formula & functional & remark & activation energy for migration of the Ta–vacancy pair on Mo sites [eV] \\
\hline
diffusion of Ta in bulk bcc Mo & RPBE & the same calculation in r2SCAN missed its lab check & 1.26 \\